1. monoclinic-phase (001) HfO2 on top of a-SiO2, Hf atom (bonded to 6 O at 2.02 to 2.39 Å and 1 N at 2.10 Å; bonded to the added N; 1.3 Å into the monoclinic HfO2 from the interface) at an O vacancy with added N (charge -1; 0.3 Å into the monoclinic HfO2 from the interface) in a stack: PBEsol ΔSCF on HSE06 geometries (remark: atoms' shifts narrowly missed their lab check; one small model of the interface; the frozen core made Hf's shifts 21% too large in test molecules) Hf 4f XPS chemical shift from the mean line inside the monoclinic HfO2 layer of the defect-free stack -0.53 eV, initial-state Hf 4f binding-energy shift with respect to the mean peak position inside the monoclinic HfO2 without the defect -0.58 eV, final-state relaxation contribution to the Hf 4f BE shift relative to the average for atoms inside pristine monoclinic HfO2 0.05 eV
2. gaseous Sn(O2CH)2, name: bis(formato)tin: binary-encounter-Bethe (BEB) theory on G0W0 levels//ωB97X-D3(BJ) (remark: not checked against measurements) total cross section for ionization by electron impact at 70 eV 13.5 Å², total cross section for ionization by electron impact at 100 eV 13.6 Å², total cross section for ionization by electron impact at 200 eV 11.4 Å², total cross section for ionization by electron impact at 500 eV 6.98 Å², total cross section for ionization by electron impact at 1000 eV 4.30 Å²
3. CH3OH* → CH3* + OH* on (CH3)3CN/Mo(110) ((CH3)3CN precoverage = 2.9 nm⁻²), 1.75 nm² cell: r2SCAN+rVV10//rev-vdW-DF2 (remark: the same calculation in rev-vdW-DF2 missed its lab check on clean surfaces' barriers; a structure isn't fully relaxed; a lower path, on which other bonds change too, may exist; the clean surface's cell may differ in width) ΔETS relative to the clean surface (gas-phase reference for both) 0.35 eV
4. gallium zinc oxide (amorphous, 2 Ga per 1 Zn), O atom (bonded to 2 Ga and 1 Zn; 2.94 Å from the defect) at an O vacancy (charge 0; the missing O was bonded to 2 Ga and 1 Zn; nearest metals Ga at 1.4 Å, Ga at 1.5 Å, Zn at 2.1 Å, Zn at 3.1 Å and Ga at 3.1 Å): LAK on r2SCAN geometries (remark: such values missed their lab check; a learned potential made the glass) ¹⁷O C_Q 4.06 MHz
5. α-Ti (space group P63/mmc), Ni on Ti's site next to a vacancy of Ti, in the lowest form on its migration path: r²SCAN (remark: a rival form or path lies close; the same calculation in PBEsol missed its lab check) P_min, lowest principal value of the elastic dipole tensor Pij (P > 0 for expansion) -12.7 eV, intermediate eigenvalue of the elastic dipole tensor (positive for lattice expansion) -10.7 eV, highest principal component of the elastic dipole tensor, P_max (positive for expansion of the host) -7.0 eV
6. alpha-Al2O3 (space group R-3c), Ga on Al's site next to N on O's site, charge 0, spin 1/2, about C1 symmetry, nucleus: O with 4 Al at 1.86 to 1.97 Å, 2.83 Å from the atom with the most spin: r2SCAN on HSE06 geometries (remark: in a test radical the isotropic part was over 25% off the all-electron value) Fermi contact hyperfine coupling a_iso of ¹⁷O -4.02 MHz, axial component of the ¹⁷O hyperfine tensor, (A∥ − A_iso)/2 -2.89 MHz
7. α-cristobalite SiO2(101) with 4.9 single silanols per nm², band of the rock of CH2 bonded to C and O (the highest in wavenumber of 3 such; one mode per cell) at the reacting site after the step O-HfCl3* + glycol → O-HfCl2(OCH2CH2OH)* + HCl (earlier: HfCl4 binds at O-H and loses Cl as HCl), 1.6 nm² cell: GGA-PBEsol (remark: not checked against measurements; another conformer than in r2SCAN+rVV10; the product may have lower forms; rough, from few k-points) infrared intensity per cell, sum of the two in-plane polarizations 130 km/mol
8. adsorbate-free Ge(100) reconstructed p(2×2) with buckled dimers, reaction Ti(OiPr)4 → Ti(OiPr)3* + OiPr* (dissociative adsorption), 1.28 nm² cell: HSE06-D3(BJ)//r2SCAN+rVV10 (remark: r2SCAN+rVV10 missed its lab check on barriers; a lower path may exist; crowded by its periodic images) ΔE‡ (from the adsorbed state) 0.19 eV, ΔE‡ measured from the infinitely separated reactants -1.83 eV, Ea,rev 0.19 eV, overall kinetic barrier (largest cumulative energy climb between any state and a later one) 0.19 eV
9. clean rutile SnO2 (110) surface, ordered monolayer of the alcohol C12H26O (R-OH → RO* + H*, R = dodecyl, H* on a surface anion), 3.11 molecules per nm², 2 per cell: optB88-vdW on rev-vdW-DF2 geometries (remark: not checked against measurements; sensitive to the slab's thickness) average reaction energy per adsorbate (uncoated surface and gas as reference, negative = favourable) -3.09 eV
10. (001) facet of monoclinic-phase HfO2, fluorinated to 7.6 bridging F per nm², Hf atom (bonded to 3 N and 5 C, and to O and F of the surface) of intact adsorbed HfCp(NMe2)3, coverage 0.95 per nm²: HSE06 ΔSCF on r2SCAN+rVV10 geometries (remark: its lab check passed, but had no case like this; one of several forms of this termination; the surface is metastable, as it has a lower form; its calibration, in a metal, may not carry over; less sure for a transition metal in a compound) binding energy Eb of the hafnium 4f7/2 level with respect to the vacuum level of the surface without adsorbates (calibrated to one measured line) 22.06 eV
11. amorphous Ga2O3 (a-Ga2O3), O atom (bonded to 3 Ga; 3.41 Å from the defect) at interstitial H (charge +1; as a hydroxyl; nearest metals Ga at 2.4 Å, Ga at 2.5 Å, Ga at 2.5 Å, Ga at 2.6 Å and Ga at 3.0 Å): r²SCAN (remark: not checked against measurements; a learned potential made the glass; without the cell's charged background, about 0.2 eV higher per unit of positive charge; with the core hole its sign may differ) initial-state O 1s core-level binding energy shift relative to the O average in the defect-free film 0.02 eV, initial-state contribution to the O 1s binding energy shift, referenced to the same atom with no defect present -0.01 eV
12. gas-phase reaction MoCp2 + SiH3NHSiH3 → MoH(N(SiH3)2)Cp2, second reactant: a molecular model of an imide bridge; surface modeled: silicon nitride: ωB97X-D3(BJ) ΔS‡(298 K, 1 bar) relative to separated reactants on the singlet surface -211.1 J/(mol K), ZPE correction to the singlet barrier height measured from the isolated reactants 3.3 kJ mol⁻¹